{"formula": "junction between InxGa1−xAs (x = 0.625) and In0.4375Al0.5625As0.125P0.875, (001) orientation, at the in-plane lattice constant of In0.375Al0.625As", "xc": "HSE06 + spin-orbit coupling", "barrier height for electrons going from In0.625Ga0.375As to In0.4375Al0.5625As0.125P0.875 [eV]": 0.661, "barrier height for holes going from In0.625Ga0.375As to In0.4375Al0.5625As0.125P0.875 [eV]": 0.617, "calculated band gap E_g of In0.625Ga0.375As [eV]": 0.557, "calculated band gap E_g of In0.4375Al0.5625As0.125P0.875 [eV]": 1.83}
{"formula": "Al0.25Ga0.75As/Al0.3125Ga0.6875As on GaAs(110)", "xc": "HSE06 + spin-orbit coupling", "barrier height for electrons going from Al0.25Ga0.75As to Al0.3125Ga0.6875As [eV]": 0.0580, "barrier height for holes going from Al0.25Ga0.75As to Al0.3125Ga0.6875As [eV]": 0.0369, "calculated band gap E_g of Al0.25Ga0.75As [eV]": 1.62, "calculated band gap E_g of Al0.3125Ga0.6875As [eV]": 1.72}
{"formula": "Al0.0625Ga0.9375As/GaAs on GaAs(001)", "xc": "HSE06 + spin-orbit coupling", "barrier height for electrons going from Al0.0625Ga0.9375As to GaAs [eV]": -0.0318, "barrier height for holes going from Al0.0625Ga0.9375As to GaAs [eV]": -0.0374, "calculated band gap E_g of Al0.0625Ga0.9375As [eV]": 1.37, "calculated band gap E_g of GaAs [eV]": 1.30}
{"formula": "AlN/GaN on Al0.35Ga0.65N(0001)", "xc": "HSE06 + spin-orbit coupling", "barrier height for electrons going from AlN to GaN [eV]": -1.37, "calculated band gap E_g of AlN [eV]": 5.27, "calculated band gap E_g of GaN [eV]": 3.27, "experimental value": "the interface of AlN with GaN: conduction band offset 1.75 eV (in size, approximate value)"}
{"formula": "GaSb/InP0.5625Sb0.4375 on InP0.5625Sb0.4375(110)", "xc": "HSE06 + spin-orbit coupling", "barrier height for electrons going from GaSb to InP0.5625Sb0.4375 [eV]": -0.377, "barrier height for holes going from GaSb to InP0.5625Sb0.4375 [eV]": 0.433, "calculated band gap E_g of GaSb [eV]": 0.438, "calculated band gap E_g of InP0.5625Sb0.4375 [eV]": 0.494}
{"formula": "junction between Si1−xGex (x = 0.90625) and Cd0.25Mg0.75S0.75Se0.25, (110) orientation, at the in-plane lattice constant of GaAs", "xc": "HSE06 + spin-orbit coupling", "remark": "this method failed a lab check: barrier for electrons", "barrier height for electrons going from Si0.09375Ge0.90625 to Cd0.25Mg0.75S0.75Se0.25 [eV]": 0.0770}
{"formula": "Zn0.4375Cd0.5625Se/Zn0.0625Mg0.9375Se on InP(001)", "xc": "HSE06 + spin-orbit coupling", "barrier height for electrons going from Zn0.4375Cd0.5625Se to Zn0.0625Mg0.9375Se [eV]": 0.934, "barrier height for holes going from Zn0.4375Cd0.5625Se to Zn0.0625Mg0.9375Se [eV]": 0.780, "calculated band gap E_g of Zn0.4375Cd0.5625Se [eV]": 1.68, "calculated band gap E_g of Zn0.0625Mg0.9375Se [eV]": 3.40}
{"formula": "junction between β-Ga2O3 and β-Al0.25In0.25Ga1.5O3, (−201) orientation, at the in-plane lattice constant of β-Al0.5Ga1.5O3", "xc": "a dielectric-dependent hybrid + spin-orbit coupling", "barrier height for electrons going from β-Ga2O3 to β-Al0.25In0.25Ga1.5O3 [eV]": 0.0699, "calculated band gap E_g of β-Ga2O3 [eV]": 5.16, "calculated band gap E_g of β-Al0.25In0.25Ga1.5O3 [eV]": 5.12}
{"formula": "junction between ZnxCd1−xSe (x = 0.375) and Hg0.1875Zn0.5625Cd0.125Mg0.125Se, (001) orientation, at the in-plane lattice constant of InP", "xc": "HSE06 + spin-orbit coupling", "barrier height for electrons going from Zn0.375Cd0.625Se to Hg0.1875Zn0.5625Cd0.125Mg0.125Se [eV]": 0.00867, "barrier height for holes going from Zn0.375Cd0.625Se to Hg0.1875Zn0.5625Cd0.125Mg0.125Se [eV]": -0.0382, "calculated band gap E_g of Zn0.375Cd0.625Se [eV]": 1.62, "calculated band gap E_g of Hg0.1875Zn0.5625Cd0.125Mg0.125Se [eV]": 1.59}
{"formula": "junction between NaSbO3 and KTaO3, (001) orientation, at the in-plane lattice constant of SrTiO3", "xc": "a dielectric-dependent hybrid + spin-orbit coupling", "remark": "this method failed a lab check: barrier for electrons", "barrier height for electrons going from NaSbO3 to KTaO3 [eV]": 1.05}
{"formula": "junction between In0.1875Al0.125Ga0.6875As and Al0.4375Ga0.5625As0.3125P0.6875, (001) orientation, at the in-plane lattice constant of GaAs", "xc": "HSE06 + spin-orbit coupling", "barrier height for electrons going from In0.1875Al0.125Ga0.6875As to Al0.4375Ga0.5625As0.3125P0.6875 [eV]": 0.124, "barrier height for holes going from In0.1875Al0.125Ga0.6875As to Al0.4375Ga0.5625As0.3125P0.6875 [eV]": 0.467, "calculated band gap E_g of In0.1875Al0.125Ga0.6875As [eV]": 1.23, "calculated band gap E_g of Al0.4375Ga0.5625As0.3125P0.6875 [eV]": 1.82}
{"formula": "GaAs0.75Sb0.25/In0.125Al0.25Ga0.625As on GaAs(001)", "xc": "HSE06 + spin-orbit coupling", "barrier height for electrons going from GaAs0.75Sb0.25 to In0.125Al0.25Ga0.625As [eV]": 0.0699, "barrier height for holes going from GaAs0.75Sb0.25 to In0.125Al0.25Ga0.625As [eV]": 0.468, "calculated band gap E_g of GaAs0.75Sb0.25 [eV]": 0.941, "calculated band gap E_g of In0.125Al0.25Ga0.625As [eV]": 1.48}
{"formula": "junction between AlxGa1−xAs (x = 0.25) and Al0.1875Ga0.8125As0.75P0.25, (001) orientation, at the in-plane lattice constant of GaAs", "xc": "HSE06 + spin-orbit coupling", "barrier height for electrons going from Al0.25Ga0.75As to Al0.1875Ga0.8125As0.75P0.25 [eV]": 0.0721, "barrier height for holes going from Al0.25Ga0.75As to Al0.1875Ga0.8125As0.75P0.25 [eV]": 0.0359, "calculated band gap E_g of Al0.25Ga0.75As [eV]": 1.62, "calculated band gap E_g of Al0.1875Ga0.8125As0.75P0.25 [eV]": 1.73}
{"formula": "β-Ga2O3/β-AlGaO3 on β-Al0.5Ga1.5O3(−201)", "xc": "a dielectric-dependent hybrid + spin-orbit coupling", "barrier height for electrons going from β-Ga2O3 to β-AlGaO3 [eV]": 0.866, "calculated band gap E_g of β-Ga2O3 [eV]": 5.16, "calculated band gap E_g of β-AlGaO3 [eV]": 6.23}
{"formula": "junction between In0.75Al0.125Ga0.125As0.5625P0.4375 and In0.875Ga0.125As0.6875P0.3125, (001) orientation, at the in-plane lattice constant of InP", "xc": "HSE06 + spin-orbit coupling", "barrier height for electrons going from In0.75Al0.125Ga0.125As0.5625P0.4375 to In0.875Ga0.125As0.6875P0.3125 [eV]": -0.229, "barrier height for holes going from In0.75Al0.125Ga0.125As0.5625P0.4375 to In0.875Ga0.125As0.6875P0.3125 [eV]": -0.177, "calculated band gap E_g of In0.75Al0.125Ga0.125As0.5625P0.4375 [eV]": 1.07, "calculated band gap E_g of In0.875Ga0.125As0.6875P0.3125 [eV]": 0.668}
{"formula": "junction between In0.375Ga0.625As0.6875Sb0.3125 and In0.1875Al0.6875Ga0.125Sb, (001) orientation, at the in-plane lattice constant of GaAs0.125Sb0.875", "xc": "HSE06 + spin-orbit coupling", "barrier height for electrons going from In0.375Ga0.625As0.6875Sb0.3125 to In0.1875Al0.6875Ga0.125Sb [eV]": 1.02, "barrier height for holes going from In0.375Ga0.625As0.6875Sb0.3125 to In0.1875Al0.6875Ga0.125Sb [eV]": -0.110, "calculated band gap E_g of In0.375Ga0.625As0.6875Sb0.3125 [eV]": 0.257, "calculated band gap E_g of In0.1875Al0.6875Ga0.125Sb [eV]": 1.16}